First-principles data

Within SG4, ordered K<sub>0.5</sub>Rb<sub>0.5</sub>AlS<sub>2</sub> (Pm) (remark: doubtful: the cell and its end members may not have kept one structure) is found to have a formation energy referenced to the Ama2 phases of RbAlS<sub>2</sub> and KAlS<sub>2</sub> of 0.530 meV/atom.